Simulation summary

| Crystal | Symmetry | Case | Functional | Remark | Result |
|---|---|---|---|---|---|
| HfSiC₂ | P3m1 | - | PBE | - | heat of formation -0.08 eV per atom |
| CsLi₂Cl₃ | Cmcm | - | PBEsol | - | electron band mass 0.43 m_0 |
| KNaO | F-43m | - | GW (G0W0@PBEsol) | - | calculated minimum direct band gap 3.354 eV |
| Zn2Cd4SeTe5 | Pmm2 | - | revPBE | - | mh* (harmonic average over directions) 0.185 m_0 |
| tantalum nitride (TaN) | P6₃/mmc | on the lattice of MoN | WC | doubtful | mean Fermi velocity ⟨vF⟩ 4.930 10⁵ m/s |
| Zr₆AlSiC₄ | P-6m2 | - | r2SCAN+rVV10 | doubtful: it includes the strain energy of another functional's geometry | heat of formation -0.94 eV per atom |
| Mn₄O₃S₃ | R32 | +1.5% biaxial strain in the (0001) plane | HSEsol | - | largest on-site spin moment 4.448 Bohr magnetons |
| TiSiN₂O | Cc | at 8 GPa | PBEsol | doubtful | mh* (harmonic average over directions) 2.598 m_0 |